Crystal  Case  Theory  Remark  Result
aqueous complexation reaction [Si(C₂O₄)₂(OH)₂]²⁻ + C₂H₂O₄ = [Si(C₂O₄)₃]²⁻ + 2 H₂O  ligand, in any protonation state: oxalate  PBE0-D3(BJ)/SMD//B3LYP-D4 with 12 explicit outer waters  not checked against measurements, and ωB97M-V/SMD's mean absolute error on binding constants is 2.5 log units  log K at 25 °C 2.0
aqueous ligand substitution [WO(C₆H₄O₂)(C₆H₅O₂)(OH)] + C₆H₆O₂ → [WO(C₆H₄O₂)(C₆H₅O₂)₂] + H₂O  ligand, in any protonation state: catecholate  ωB97M-V/SMD//B3LYP-D4 with 12 explicit outer waters  not checked against measurements, and ωB97M-V/SMD's mean absolute error on binding constants is 2.5 log units  log K at 25 °C -5.0; Δ_rG° at 25 °C 28.3 kJ mol⁻¹
aqueous ligand substitution [Hf(C₆H₄O₂)(OH)₂(H₂O)₂] + C₆H₆O₂ → [Hf(C₆H₄O₂)₂(H₂O)₃] + H₂O  ligand, in any protonation state: catecholate  LC-ωPBE-D3(BJ)/SMD//B3LYP-D4 with no outer waters  not checked against measurements, and ωB97M-V/SMD's mean absolute error on binding constants is 9.3 log units  log K at 25 °C 2.1
the aqueous equilibrium [WO2(C2HO4)(C2O4)(OH)]²⁻ + C2H2O4 ⇌ [WO(C2O4)3]²⁻ + 2 H2O  ligand, in any protonation state: oxalate  r2SCAN-D4/SMD//B3LYP-D4 with 12 explicit outer waters  not checked against measurements, and ωB97M-V/SMD's mean absolute error on binding constants is 2.5 log units  log K at 25 °C -4.4